A sheet of H4SnN2F2 (space group C2/m) (1 layer) was studied in HSE06@PBE, where its theoretical band gap equals 5.00 eV.
BiSb (space group P21/m) was studied in LAK, where its theoretical band gap equals 0.00 eV.